PBE gives BInP2 (11-20) (R3m, no. 160) (7.4 Å film) a surface energy σ of 0.10 J m⁻².
PBE predicts that O2Si (110) (I-4, no. 82) (12.5 Å film) has a surface energy σ of 1.59 J m⁻². When O2Si (amorphous) is measured, the mean surface energy is 0.26 J/m² (296 K, total surface energy, anhydrous, heat of solution).
PBEsol gives AlLiSi2Y (100) (Imm2, no. 44) (4.0 Å film) (remark: doubtful: it includes the strain energy of another functional's geometry) a surface energy σ of 1.10 J m⁻².
PET-OMAD-S (machine-learned potential) predicts that Cd3S2Se3TeZn3 (10-10) (P31m, no. 157) (12.6 Å film) has a surface energy σ of 0.32 J m⁻².
vdW-DF2 gives Ag2Sn2Sr (100) (I4/mmm, no. 139) (4.6 Å film) a surface energy σ of 0.55 J m⁻².
r²SCAN predicts that zinc-blende InP (110) (F-43m, no. 216) (8.4 Å film) has a surface energy σ of 0.71 J m⁻². Experiment gives the (110) surface of InP (F-43m) a surface energy of 0.86 J/m² ((110) face, fracture surface energy).
optB88-vdW predicts that GeHfO4 (100) (Cmmm, no. 65) (9.8 Å film) (remark: doubtful: it includes the strain energy of another functional's geometry) has a surface energy σ of 1.23 J m⁻².
r²SCAN predicts that α-Li2O (111) (10.6 Å film) (remark: doubtful: it includes the strain energy of another functional's geometry) has a surface energy σ of 0.63 J m⁻².
LDA predicts that löllingite-type As2Ru (100) (13.6 Å film) (remark: doubtful: it includes the strain energy of another functional's geometry) has a surface energy σ of 2.46 J m⁻².
r²SCAN predicts that NiPtSi (100) (I-4m2, no. 119) (7.8 Å film) (remark: doubtful: it includes the strain energy of another functional's geometry) has a surface energy σ of 1.67 J m⁻².
PBE predicts that a (010) slab of sinoite (N2OSi2) (8.3 Å film) (remark: doubtful: it includes the strain energy of another functional's geometry) has a surface energy σ of 2.00 J m⁻².
PBEsol gives pyrite-type CdS2 (001) (Pa-3, no. 205) (15.7 Å film) a surface energy σ of 0.31 J m⁻².
PBEsol gives As2BaCu2 (101) (I4/mmm, no. 139) (11.8 Å film) a surface energy σ of 0.71 J m⁻².
EAM (force field) predicts that CoFe3NiPd (010) (Amm2, no. 38) (3.6 Å film) has a surface energy σ of 1.74 J m⁻².
r²SCAN gives the (10-10) surface of wurtzite GaP (P63mc) (13.3 Å film) a surface energy σ of 0.79 J m⁻². As measured, GaP (F-43m) has a surface energy of 2.6 J/m² (single crystal, (100) face, indentation bend fracture).
LDA gives Bi2Cu (101) (I4/mcm, no. 140) (4.4 Å film) (remark: doubtful: it includes the strain energy of another functional's geometry) a surface energy σ of 0.47 J m⁻².
PBEsol gives the (11-20) surface of AgCu2 (P-3m1) (4.0 Å film) a surface energy σ of 1.46 J m⁻².
rigid-ion Morse (force field) predicts that the (100) surface of SnSiO4 (Pmn21) (4.4 Å film) has a surface energy σ of 2.11 J m⁻².
PW91 predicts that half-Heusler AuSnY (110) (11.7 Å film) (remark: doubtful: it includes the strain energy of another functional's geometry) has a surface energy σ of 1.20 J m⁻².
MACE-MPA-0 (machine-learned potential) predicts that ordered Mg0.75Zn0.25O (110) (P4/mmm, no. 123) (4.3 Å film) has a surface energy σ of 0.70 J m⁻².
CHGNet 0.3.0 (machine-learned potential) predicts that orthorhombic LaO4Ta (010) (14.7 Å film) has a surface energy σ of 0.61 J m⁻².
PET-MAD-S 1.6 (machine-learned potential) gives Al2CuRh (010) (C2/m, no. 12) (8.6 Å film) a surface energy σ of 1.80 J m⁻².
PET-OMat-S (machine-learned potential) predicts that Co2Si2Zr (100) (I4/mmm, no. 139) (9.3 Å film) has a surface energy σ of 2.43 J m⁻².
PBEsol gives CoSiTi (10-10) (P-62m, no. 189) (5.2 Å film) a surface energy σ of 3.16 J m⁻².